Within hybrid DFT (HSE06), triclinic FrAm(SO4)2 (No. 2) is found to have a calculated least direct gap of 3.41 eV.